At the r2SCAN level, CaCePt₄ (F4̄3m) shows a lowest bulk plasmon energy of 21.96 eV and a localized surface plasmon resonance quality factor −ε1/ε2 at 633 nm of 0.14.

According to r²SCAN+U, NiAu₂ScO₆ (C2/c) has a magnitude of the Au quadrupole coupling constant of 182 MHz and a highest zero-field quadrupole resonance frequency of the Au nuclei of 95.7 MHz.

According to r²SCAN+rVV10 with HSE06 band edges, the Ca₂N/1L PbI₂ junction (remark: the sheet didn't stay whole; this method failed a lab check: a barrier's change between two contacts, against spectra) has a Schottky barrier height for electrons of 1.183 eV.

According to r²SCAN + spin-orbit coupling, Ni₃Pt (C2/m) has a mL(Pt) with the spin axis along [1 0 −0.90] of 0.067 μB and a mL(Pt) with the spin axis along [0.31 0 1] of 0.070 μB.

According to r²SCAN+rVV10, Mn2Ga2Se5 (P-3m1) has a one-dimensional r.m.s. amplitude of vibration of gallium atoms at 298 K of 0.104 Å.

At the r²SCAN+rVV10 with HSE06 band edges level, tetragonal MgF₂ (100) deposited on orthorhombic TlI (010) (remark: this method missed its lab check) shows a conduction band offset of the film with respect to the substrate of 1.64 eV.

At the r²SCAN + spin-orbit coupling level, SrCa₂CrF₈ (Pmmm) shows an orbital moment μL of Cr for b-axis magnetisation of -0.016 μB.

According to r2SCAN, FrHgF₄ (C2/c) has a Hg-site Vzz of 15.4 ×10²¹ V/m², an EFG asymmetry parameter η at the Hg site of 0.58, a magnitude of the Hg quadrupole coupling constant of 144 MHz and a highest zero-field quadrupole resonance frequency of the Hg nuclei of 76.2 MHz.